{"formula": "TaN(001)/m-HfO2(001)/TaN(001) MIM structure", "case": "Cl on O's site (2.2 Å into the monoclinic HfO2(001) from the electrode's outer plane; nearest its centre are Cl at 0.0 Å, Ta at 2.5 Å and Hf at 2.5 Å) in a stack", "xc": "PBEsol on r²SCAN geometries", "remark": "atoms' shifts narrowly missed their lab check; one small model of the interface; the stack has a lower, rebuilt form", "initial-state Ta 4f binding energy shift due to the defect, for a single atom 2.5 Å from the defect centre [eV]": -0.12, "initial-state Hf 4f binding energy shift due to the defect, for a single atom 2.5 Å from the defect centre [eV]": 0.16, "initial-state Hf 4f binding energy shift due to the defect, for a single atom 2.6 Å from the defect centre [eV]": 0.06, "initial-state O 1s binding energy shift due to the defect, for a single atom 2.7 Å from the defect centre [eV]": 0.15, "initial-state N 1s binding energy shift due to the defect, for a single atom 2.8 Å from the defect centre [eV]": -0.05, "initial-state O 1s binding energy shift due to the defect, for a single atom 2.8 Å from the defect centre [eV]": -0.14}